Calculated properties

Formula, Theory, Remark, Result
film of TaS3(10-1) on ZnO(10-10), r²SCAN+rVV10, this method failed a lab check: work of separation, work of separation 0.574 J/m²
"film of FeCo(110) on CaZrO3(100), lattice match 2", r²SCAN+rVV10, this method failed a lab check: work of separation, work of separation 1.62 J/m²
"Fm-3m LiI(100) on Fm-3m Li2Se(111), fit 4", r²SCAN+rVV10, -, work of separation 0.239 J/m²; shortest distance across 2.62 Å; interface dipole 0.0978 eV
film of Ag(100) on orthorhombic SrZrO3(010), r²SCAN+rVV10, this method failed a lab check: work of separation, work of separation 1.08 J/m²
film of CdCl2(0001) on trigonal La2O3(0001), r²SCAN+rVV10, -, work of separation 0.372 J/m²; shortest distance across 3.25 Å; interface dipole -0.431 eV
film of Ba3SiO5(112) on Ba2TiO4(10-1), r²SCAN+rVV10, -, work of separation 0.799 J/m²; shortest distance across 2.66 Å; interface dipole -2.07 eV
film of GdVO4(100) on V2O5(001), r²SCAN+rVV10, -, work of separation 0.460 J/m²; shortest distance across 2.54 Å; interface dipole 0.456 eV
film of CaO(100) on B(11-20), r²SCAN+rVV10, -, work of separation 1.52 J/m²; shortest distance across 1.36 Å; interface dipole -2.54 eV